Computed values

When the cubic TiW(110) [bcc (110)]/tetragonal BaSrTi2O6(100) [perovskite (110)] interface is calculated with r²SCAN+rVV10 (remark: this method failed a lab check: work of separation), the ideal work of separation (W_sep) is 2.37 J m-2. When the hexagonal Hf2S(0001)/tetragonal ZrH2(101) interface is calculated with r²SCAN+rVV10, the ideal work of separation (W_sep) is 3.37 J m-2, the minimum distance across the interface d_min is 2.07 Å and the ΔΦ (Hf2S relative to ZrH2) is 0.628 eV. We ran r²SCAN+rVV10 on Fm-3m Pb(100) on F-43m CuCl(100) (remark: this method failed a lab check: work of separation) and found that its ideal work of separation (W_sep) is 0.494 J m-2. When the hexagonal Ti2GaC(0001)/α-W(110) interface is calculated with r²SCAN+rVV10, the ideal work of separation (W_sep) is 5.09 J m-2, the minimum distance across the interface d_min is 2.60 Å and the ΔΦ (Ti2GaC relative to W) is -0.189 eV. When the hexagonal NbN(10-12)/defect chalcopyrite ZnIn2Se4(001) interface, lattice match 4 is calculated with r²SCAN+rVV10 (remark: this method failed a lab check: work of separation), the ideal work of separation (W_sep) is 2.54 J m-2. We ran r²SCAN+rVV10 on the cubic Ir(110)/orthorhombic Ru5Si3(010) interface and found that its ideal work of separation (W_sep) is 6.04 J m-2, its minimum distance across the interface d_min is 2.50 Å and its ΔΦ (Ir relative to Ru5Si3) is 0.587 eV. When P21/c Pt5Se4(001) on P-4m2 CdZnTe2(100) [zincblende (110)] is calculated with r²SCAN+rVV10 (remark: this method failed a lab check: work of separation), the ideal work of separation (W_sep) is 0.735 J m-2. When the hexagonal PbI2(0001) [4H polytype]/monoclinic VS4(11-1) interface is calculated with r²SCAN+rVV10, the ideal work of separation (W_sep) is 0.203 J m-2, the minimum distance across the interface d_min is 3.66 Å and the interfacial dipole energy is -0.0115 eV.